Simulation summary

Formula; Space group; Theory; Density of states within about 0.2 eV of the Fermi energy [states/eV per atom]
intermetallic Ta₄IrCu₃; Pmmm, No. 47; HSE06; 0.619